First-principles data

At the HSE03 level, neutral oxygen at an interstitial site in tetragonal AgPd₁₄Sc (P4/mmm) (32-atom simulation cell) shows a DOS within ~0.4 eV of E_F of 0.807 states/eV per atom.

At the r²SCAN+SOC level, monoclinic SnSbTe₃ (P2₁/m) (remark: doubtful: it includes the strain energy of another functional's geometry) shows an enthalpy of formation of -0.16 eV atom⁻¹.

According to MS-PBEl, Ba2Pd4As2BiSb (Cmcm) has a DOS within ~0.4 eV of E_F of 0.422 states/eV per atom.

At the HSE06 level, a neutral boron vacancy defect (site 3 of 8) in monoclinic Co₃Fe₅B₈ (Pm) (32-atom simulation cell) shows a DOS within ~0.4 eV of E_F of 0.248 states/eV per atom, a spin polarization near the Fermi level of -4.60 %, a net spin magnetic moment per cell of 27.79 μ_B and a highest spin moment of any atom of 2.725 μ_B.